| Crystal | Space group | Case | Theory | Work of adhesion to Au(111) by r2SCAN+rVV10 [J/m²] | Wetting ratio with Au(111) by r2SCAN+rVV10 | Energy of the interface with Au(111) by r2SCAN+rVV10 [J/m²] |
|---|---|---|---|---|---|---|
| delafossite CuAlO₂ | R3̄m | partner: Au(111), face: (0 0 1) | r2SCAN+rVV10 | 2.74 | 1.15 | 1.15 |